pristine TiN (100) facet, surface Ti atom (bonded to 5 N, and to S of the adsorbate; 0.1 Å below the adsorbate-free surface's top heavy atom) beside intact adsorbed EtSH, 0.86 nm⁻² coverage by PBEsol ΔSCF on r²SCAN+rVV10 geometries (remark: its lab check passed, but had no case like this; its calibration, in a metal, may not carry over) => binding energy of the Ti 2p3/2 photoemission line (zero at the Fermi level, calibrated using one measured line) 454.81 eV
β-Si<sub>3</sub>N<sub>4</sub>, H interstitial neighboring a C-on-N substitution (H<sub>i</sub>–C<sub>N</sub>), energetically preferred configuration in each charge state by r²SCAN (remark: the pair may not be bound; not checked against measurements) => minimum eigenvalue of the elastic dipole tensor P(q = -2), electron chemical potential at the VBM (positive for a defect that expands the host) 7.4 eV, intermediate principal value of the force dipole tensor (elastic dipole, positive for dilation of the crystal) in the -2 charge state, E<sub>F</sub> at the valence band top 11.0 eV, largest principal value of the elastic dipole tensor in charge state -2 with the Fermi level at the VBM (positive for lattice expansion) 20.0 eV
otherwise H-terminated Si(110), band of the rock of SiH2 bonded to Cl and Ge (one mode per cell) at the reacting site before the step SiH2Cl* → SiH* + HCl(g) (at two bonded surface atoms (Ge-SiH2Cl and Ge-H)), cell area 1.3 nm² by GGA-PBEsol (remark: not checked against measurements) => surface-normal component of the infrared intensity per cell 0.3 km/mol
bare Mo(110), reaction BuSH → SBu* + H* (by S-H scission; BuSH = butanethiol), 1.12 nm² cell, gas at 10 Pa by transition-state theory on optB88-vdW//r²SCAN+rVV10 (remark: r2SCAN+rVV10 missed its lab check on sticking probabilities) => log10 of the net rate per site in s⁻¹ at 150 °C, for this reaction in the absence of competing ones 4.4, log10 of the net rate per site in s⁻¹ at 250 °C, for this reaction in the absence of competing ones 4.4, log10 of the net rate per site in s⁻¹ at 350 °C, for this reaction in the absence of competing ones 4.3, log10 of the net rate per site in s⁻¹ at 450 °C, for this reaction in the absence of competing ones 4.3
bond scission in SiF<sub>3</sub>I* yielding SiF<sub>2</sub>I* + F* on hexagonal MoSi<sub>2</sub>(10-11) terminated by Si atoms by rev-vdW-DF2 (remark: a lower path, on which other bonds change too, may exist; further bonds break past the saddle) => length of the breaking Si-F bond in the transition state 1.73 angstrom, imaginary frequency of the transition state (magnitude, rigid slab) 146 cm^-1, net Bader charge of the adsorbate at the transition state -0.36 e, ΔZPE‡ (forward) -0.04 eV
a-WO<sub>3</sub> surface (4.1 OH nm⁻²) representing the native oxide of tungsten, trimethoxy(propyl)silane adsorbed, 1.46 nm² supercell by optB88-vdW//r²SCAN+rVV10 (remark: not checked against measurements; one patch of a glass that a learned potential made) => molecular adsorption energy (negative if bound) -1.41 eV
an adlayer of SiH on Si-terminated HfSi(210) (axes b < c < a), 1.07 nm² cell by RPBE//rev-vdW-DF2 (remark: not checked against measurements) => average formation energy per adsorbate at a coverage of 0.9 nm⁻², relative to gas-phase SiH<sub>4</sub> and H<sub>2</sub> 0.16 eV, average formation energy per adsorbate at a coverage of 3.7 nm⁻², relative to gas-phase SiH<sub>4</sub> and H<sub>2</sub> -0.15 eV, average formation energy per adsorbate at a coverage of 7.5 nm⁻², relative to gas-phase SiH<sub>4</sub> and H<sub>2</sub> -0.10 eV, average formation energy per adsorbate at a coverage of 9.4 nm⁻², relative to gas-phase SiH<sub>4</sub> and H<sub>2</sub> -0.06 eV, average formation energy per adsorbate at a coverage of 11.2 nm⁻², relative to gas-phase SiH<sub>4</sub> and H<sub>2</sub> -0.02 eV, average formation energy per adsorbate at a coverage of 13.1 nm⁻², relative to gas-phase SiH<sub>4</sub> and H<sub>2</sub> 0.07 eV
OH/H-terminated GaN(10-10) (one OH per surface Ga, one H per surface N), etch step *Ga + *NH + HCl(g) + H2O(g) → *Ga-Cl + *NH-H + H2O(g) (HCl splitting its H-Cl bond over Ga and NH, with H2O as the proton's relay), 0.99 nm² surface cell by transition-state theory on rev-vdW-DF2//r²SCAN+rVV10 (remark: not checked against measurements; the products lie above the transition state) => log10(k/s⁻¹) for barrier crossing from the adsorbed state at 25 °C -16.2, log10(k/s⁻¹) for barrier crossing from the adsorbed state at 250 °C -4.6, log10(k/s⁻¹) for barrier crossing from the adsorbed state at 600 °C 1.5
amorphous oxide with a metal composition of In:Ga:Zn = 2:1:1, In atom (bonded to 6 O; to 5 O without the defect; 3.77 Å from the defect) at interstitial H (charge -1; as H on metal; nearest metals In at 1.8 Å, In at 1.9 Å, Ga at 2.8 Å, In at 3.4 Å and Ga at 3.5 Å) by r²SCAN (remark: such values missed their lab check, which had only other elements; a learned potential made the glass; usually not the lowest form at this charge) => C_Q(¹¹⁵In) 253 MHz, quadrupolar asymmetry 0.84
bare W(110) against amorphous Si<sub>3</sub>N<sub>4</sub> having 4.3 NH<sub>2</sub> and 4.3 NH sites per nm², initial uptake of tetrakis(ethylmethylamido)hafnium after the inhibitor acetic acid (100 Pa; a full layer wherever it stays), precursor pressure of 10 Pa by transition-state theory on optB88-vdW//r²SCAN+rVV10 (no better than guessing on published processes) (remark: r2SCAN+rVV10 missed its lab check on sticking probabilities; first steps on ideal surfaces, not a film's selectivity; one patch of a glass that a learned potential made; the slab has a lower form; this approach missed its lab check on selectivity; uptake on Si3N4 may be too low; uptake on W(110) is rough) => decadic logarithm of the uptake rate ratio r(W(110))/r(Si<sub>3</sub>N<sub>4</sub>) at 150 °C -26.1, decadic logarithm of the uptake rate ratio r(W(110))/r(Si<sub>3</sub>N<sub>4</sub>) at 250 °C -21.3, decadic logarithm of the uptake rate ratio r(W(110))/r(Si<sub>3</sub>N<sub>4</sub>) at 350 °C -17.9
OH⁻ + NiO fragmentation channel in DEA to gaseous NiO(OH) by PBE0-D3(BJ)//ωB97X-D3(BJ) (remark: not checked against measurements) => thermodynamic threshold energy at 0 K 1.92 eV
amorphous GaZnO_x (Ga/Zn = 5/1), Ga atom (neighbours O at 1.81, 1.86, 1.87 and 1.89 Å; nearest metal Ga at 3.09 Å; 5.15 Å from the defect) at an O vacancy holding one H (charge 0; as H on metal; the missing O was bonded to 2 Ga and 1 Zn; nearest metals Ga at 1.6 Å, Ga at 1.8 Å, Zn at 2.2 Å, Ga at 2.9 Å and Ga at 3.1 Å) by HSE06 on r²SCAN geometries (remark: a learned potential made the glass; it may ionize in a larger cell; this form is never the stable one in HSE06) => N<sub>s</sub>↑ − N<sub>s</sub>↓ in the atom's PAW sphere 0.007 electrons, spin-up minus spin-down p occupancy of the atom's PAW sphere 0.003 electrons, d-orbital spin population in the atom's PAW sphere 0.001 electrons